DFT results

Compound & Symmetry & Method & Small-sphere absorption in water over the 400–700 nm range [μm²/μm³] & Small-sphere absorption in water over the 700–1350 nm range [μm²/μm³] \\
\hline
ScCu$_{5}$Zn$_{7}$ & Imm2 & r2SCAN & 21 & 2.7 \\
Mg$_{5}$Pd$_{4}$Au & P4/mmm & r2SCAN & 27 & 2.1 \\